{"compound": "Rh2MnSe4", "space_group": "Fd-3m, #227", "system": "pair: Mn Rh", "method": "PET-OMATPES, in a cluster expansion on structures that the potential relaxed and DFT didn't", "disordering temperature by a learned potential's cluster expansion [K]": 3584, "share of antisites at 1000 K by a learned potential's cluster expansion [%]": 0.3, "ordering energy by a learned potential's cluster expansion [meV per atom]": 83}
{"compound": "layered Li2MnO3", "space_group": "C2/m", "method": "PET-OMATPES, in a cluster expansion on structures that the potential relaxed and DFT didn't", "disordering temperature by a learned potential's cluster expansion [K]": 3008, "ordering energy by a learned potential's cluster expansion [meV per atom]": 158}
{"compound": "RuSeS", "space_group": "P213, #198", "system": "pair: S Se", "method": "PET-MAD, in a cluster expansion on structures that the potential relaxed and DFT didn't", "disordering temperature by a learned potential's cluster expansion [K]": 336, "temperature of full disorder by a learned potential's cluster expansion [K]": 351, "share of antisites at 1000 K by a learned potential's cluster expansion [%]": 50, "ordering energy by a learned potential's cluster expansion [meV per atom]": 15}
{"compound": "AlRh4Mn2Si", "space_group": "P4/mmm, #123", "system": "pair: Al Mn", "method": "PET-OMATPES, in a cluster expansion on structures that the potential relaxed and DFT didn't", "disordering temperature by a learned potential's cluster expansion [K]": 1794, "share of antisites at 1000 K by a learned potential's cluster expansion [%]": 5.8, "ordering energy by a learned potential's cluster expansion [meV per atom]": 35}